Simulation summary

rhombohedral O6SbSc2Ti in #146 / LDA / net spin moment: 0.1 μB per atom
cubic Co2CrSn in #225, on the lattice of CrRh2Sn / HLE17 / net spin moment: 1.6 μB per atom
trigonal CaF6MnZn in #149 / HSE06 / net spin moment: 0.6 μB per atom
orthorhombic Mn2N (dimanganese nitride) in #60, spins alternating (100) planes / optB88-vdW / net spin moment: 0.0 μB per atom
hexagonal GeRu2 in #194 / LAK / net spin moment: 0.5 μB per atom
La4CoPdN4 in Cmmm / PBEsol+SOC / net spin moment: 0.1 μB per atom
graţianite (Bi2MnS4), spins alternating (001) planes / r2SCAN / net spin moment: 0.0 μB per atom
tetragonal CrFe2Ru in #139 / PBEsol (remark: doubtful) / net spin moment: 0.3 μB per atom
orthorhombic AgF4Ni in #65 / r2SCAN / net spin moment: 0.2 μB per atom
monoclinic MnTe4Ti in #12, at 8 GPa / MS1 / net spin moment: 0.5 μB per atom
tetragonal Fe5MnNi2 in #123 / r2SCAN / net spin moment: 2.4 μB per atom
orthorhombic FeIr3 in #63, +1% biaxial strain in the (001) plane / N12 / net spin moment: 0.0 μB per atom
tetragonal Fe7Pt in #123 / r2SCAN / net spin moment: 2.5 μB per atom
hexagonal CoFeSi in #194, on the lattice of FeCoGa / PBEsol+SOC / net spin moment: 0.8 μB per atom
cubic LaN4Sm3 in #221, -1.2% uniaxial strain along [110] / HISS / net spin moment: 1.9 μB per atom
rhombohedral CdMnSe2 in #160 / LDA (remark: not the ground state) / net spin moment: 1.2 μB per atom
tetragonal Co8Pt in #139 / PBEsol / net spin moment: 1.5 μB per atom
tetragonal Fe5Te4 in #87 / MVS / net spin moment: 1.6 μB per atom
rhombohedral MnN2Sc6Zn in #155 / PBEsol / net spin moment: 0.4 μB per atom
cubic Fe3IrN in #221 / r2SCAN / net spin moment: 1.9 μB per atom
monoclinic KO8S2V in #12 / PBEsol / net spin moment: 0.2 μB per atom
NaHoO2 in C2/m, P2/m order with 50% unlike pairs / PBEsol / net spin moment: 1.0 μB per atom
hexagonal FeGeHf in #194 / rSCAN / net spin moment: 0.8 μB per atom
orthorhombic InO3Ru in #62, on the lattice of YRuO3 / TM / net spin moment: 0.2 μB per atom